{"formula": "Cu3VSe2S2", "sg": "Cmm2, No. 35", "xc": "DFT-HSE06", "electronic permittivity": 6.38, "refractive index": 2.53, "birefringence": 0.053, "reflectance below the gap": 0.187, "electronic polarisability [Å³ per formula unit]": 25.2}